DFT results

At the PET-MAD-S 1.6 (machine-learned potential) level, a (001) slab of rutile magnesium fluoride (13.8 Å film) shows an E_surf of 1.2 J/m2.
At the DFT-PBEsol level, a (100) slab of tetragonal RhMoZr6 (space group No. 139) (7.0 Å film) shows an E_surf of 1.8 J/m2.
At the PBEsol+D3 level, a (010) slab of orthorhombic La2OS2 (space group No. 36) (7.6 Å film) (remark: doubtful: it includes the strain energy of another functional's geometry) shows an E_surf of 1.1 J/m2.
According to DFT-PBEsol, a (110) slab of monoclinic VMn2S4 (space group No. 12) (9.2 Å film) (remark: doubtful) has an E_surf of 0.8 J/m2.
According to DFT (LDA), the (110) surface of Au3CuIn (space group P21/c) (8.7 Å film) (remark: doubtful: it includes the strain energy of another functional's geometry) has an E_surf of 1.4 J/m2.
According to PET-OMat-S (machine-learned potential), a (10-10) slab of hexagonal NiHf6Se2 (space group No. 189) (19.0 Å film) has an E_surf of 1.0 J/m2.
According to DFT-PBEsol, a (110) slab of tetragonal Pt5Ir4 (space group No. 139) (11.7 Å film) has an E_surf of 3.1 J/m2.
According to MACE-MPA-0+D3(BJ) (machine-learned potential), the (11-20) surface of Mg2Zn3Se2Te3 (space group R3m) (6.4 Å film) has an E_surf of 0.5 J/m2.
According to PET-OMat-S (machine-learned potential), a (001) slab of orthorhombic Sn2RuY (space group No. 63) (11.0 Å film) has an E_surf of 1.1 J/m2.
At the DFT (r2SCAN) level, a (111) slab of cubic Pt3Yb (space group No. 221) (7.0 Å film) shows an E_surf of 1.5 J/m2.
According to vdW-DF-cx, a (110) slab of tetragonal Zn2CuTa (space group No. 99) (5.9 Å film) has an E_surf of 2.4 J/m2.
According to hybrid DFT (HSE06), a (010) slab of orthorhombic IrYSi (space group No. 62) (6.3 Å film) (remark: doubtful: it includes the strain energy of another functional's geometry) has an E_surf of 2.0 J/m2.